Calculated properties

DFT-r2SCAN predicts that Mg4Ti3VN8 [P63/mmc, #194] has a formation enthalpy of -1.45 eV per atom.

r2SCAN+U+rVV10 predicts that Ni2SnRuO6 [P21/m] has a formation enthalpy of -1.41 eV per atom.

r2SCAN+U+rVV10 predicts that NiNbF8 [Cmmm, #65] has a formation enthalpy of -2.65 eV per atom.

DFT-r2SCAN predicts that Cu2NbO4F [Pma2, #28] has a formation enthalpy of -1.85 eV per atom.

r2SCAN+rVV10 predicts that LaScC2 [C2/m, #12] has a formation enthalpy of -0.44 eV per atom.

r2SCAN+rVV10 gives GeB2Se5 [C2221, #20] a formation enthalpy of -0.13 eV per atom.

DFT-r2SCAN gives YMo2N3 [P-62m] a formation enthalpy of -0.84 eV per atom.

DFT-r2SCAN gives Sr3GeO4 [P21/m, #11] a formation enthalpy of -2.62 eV per atom.

DFT-r2SCAN predicts that TiNbNi2 [Pm, #6] has a formation enthalpy of -0.30 eV per atom.

r2SCAN+rVV10 gives RhMo2Te4 [P-1] a formation enthalpy of -0.34 eV per atom.

r2SCAN+rVV10 gives KV3Te3 [P-1, #2] a formation enthalpy of -0.69 eV per atom.

r2SCAN+rVV10 predicts that RhAu3Sb2 [P21/m, #11] has a formation enthalpy of -0.21 eV per atom.

DFT-r2SCAN predicts that Sr2LaAlO5 [Pbcm, #57] has a formation enthalpy of -3.33 eV per atom.

DFT-r2SCAN predicts that AgPt2S3 [C2/m, #12] has a formation enthalpy of -0.39 eV per atom.

DFT-r2SCAN predicts that CaVO3 [P21/m, #11] has a formation enthalpy of -2.97 eV per atom.

DFT-r2SCAN predicts that Nb12B2N5 [Cm, #8] (spin polarisation off) has a formation enthalpy of -0.96 eV per atom.

r2SCAN+U gives In2CrO3 [P-3, #147] a formation enthalpy of -1.64 eV per atom.

DFT-r2SCAN gives CoGa6O [P2, #3] a formation enthalpy of -0.41 eV per atom.

DFT-r2SCAN predicts that RbLi6Ni2N3 [R-3m, #166] has a formation enthalpy of -0.34 eV per atom.

DFT-r2SCAN gives ScW [P4/mmm] a formation enthalpy of 0.68 eV per atom.

DFT-r2SCAN gives ZrAg3Si [P21/m, #11] a formation enthalpy of -0.36 eV per atom.

DFT-r2SCAN gives Sc7Ni3P3S5 [Pm] a formation enthalpy of -1.73 eV per atom.

DFT-r2SCAN gives Y2ScN3 [C2/m] a formation enthalpy of -1.89 eV per atom.

r2SCAN+U+rVV10 gives Cs2NaLuAl2V8Si14O46 [P1, #1] a formation enthalpy of -2.90 eV per atom.